Simulation summary

compound  space group  case  method  remark  result
formation of [Ce(H$_2$PO$_2$)(H$_2$O)$_7$]²⁺ from [Ce(H$_2$O)$_8$]³⁺ and H$_2$PO$_2$⁻ in aqueous solution with release of H$_2$O  -  ligand, in any protonation state: hypophosphite  ωB97M-V/C-PCM//B3LYP-D4 with no outer waters  the same calculation in ωB97M-V/SMD missed its lab check  log10 of the complex formation constant at 25 °C 13.6
cubic BN  -  defect pair of a N-site vacancy and a H interstitial, charge +1, spin 1/2, about C3v symmetry, nucleus: B with 3 N at 1.49 to 1.51 Å, 1.98 Å from the atom with the most spin, mean of 3 alike  HSE06 hybrid DFT  in a test radical the isotropic part was over 25% off the all-electron value  smallest-magnitude ¹¹B A-tensor principal component 31.5 MHz; ¹¹B principal hyperfine component A$_2$ (intermediate in magnitude) 32.1 MHz; ¹¹B principal hyperfine component A$_{zz}$ (largest in magnitude) 68.0 MHz; core polarisation term of the ¹¹B isotropic HFCC -15.7 MHz
bixbyite-phase In$_2$O$_3$(111) after hydroxylation, with 3.4 OH/nm² in bridging positions  -  S atom (in SH; bonded to H, and to 2 In of the surface) of the adsorbed product of the step OH* + H2S → SH* + H2O, adsorbed at a surface density of 0.56 × 10¹⁴ per cm²  PBEsol ΔSCF on r2SCAN+rVV10 geometries  its lab check passed, but had no case like this; the product may have lower forms  S 2p3/2 core ionization energy (relative to the vacuum level of the surface with no adsorbate, calibrated using one experimental peak) 166.52 eV
H$_2$O$_2$ adsorbed on Ir(111) precovered with hexafluoroacetylacetonate at 1.9 per nm²  -  1.61 nm² cell, hfac: hexafluoroacetylacetonate  RPBE//rev-vdW-DF2  the same calculation in rev-vdW-DF2 missed its lab check on clean surfaces; an adsorbed state may be short-lived  energy of adsorption (negative = exothermic) 0.27 eV
Pca2_1 ZrO$_2$(001) ferroelectric capacitor with Co-terminated CoSi$_2$(001) electrodes under short-circuit boundary conditions  -  8 cation layers, fluorite (C1) CoSi$_2$ pseudomorphic to the film, single ferroelectric domain, abrupt junctions, P relative to centrosymmetric cubic fluorite  PBEsol with a finer k-mesh on r2SCAN+rVV10 geometries  the same calculation in r2SCAN+rVV10 missed its lab check; includes any change in the interface's bonding  change in the interfacial barrier E$_C$ − E$_F$ on ferroelectric switching (P away from minus toward the electrode) -1.40 eV
Cu  Fm$\bar{3}$m, no. 225  substitutional Zr-Cl pair (both on Cu sites), separated by 4.59 Å, their lattice sites by 4.37 Å, 2 host atoms adjacent to both, 108-site supercell  r2SCAN meta-GGA  -  shortest Cl-Cu interatomic distance 2.47 Å; offset Δr(Cl) from the lattice site 0.20 Å
unsupported 6-cation-layer Hf$_{0.5}$Zr$_{0.5}$O$_2$ (001) slab cleaved from the monoclinic P21/c phase  -  Hf and Zr in alternate planes, 2×1 cell, bare, doped with 1 Ge for Hf per 53 Å² cell, dopants in the middle layers  LDA on r2SCAN+rVV10 geometries  not checked against measurements  energy to incorporate germanium from rutile-structured GeO$_2$ while expelling monoclinic HfO$_2$ 0.702 eV per Ge
HfZrO4  Pc  Ti on Hf's site next to Y on Hf's site, polar orthorhombic phase, Hf and Zr in alternate (001) planes, charge 0, spin 1/2, about C1 symmetry, nucleus: O with 1 Hf at 2.13 Å, 1 Ti at 2.14 Å, 1 O at 2.26 Å and 1 Zr at 2.27 Å, with the most spin  PBEsol on HSE06 geometries  a lower, rearranged state exists  a$_{iso}$(¹⁷O) -35.7 MHz; ¹⁷O dipolar hyperfine coupling T (A∥ = a$_{iso}$ + 2T) -75.0 MHz; ¹⁷O quadrupole coupling constant -6.75 MHz; ∫(ρ↑ − ρ↓) dV over the atom's Voronoi cell 0.492 electrons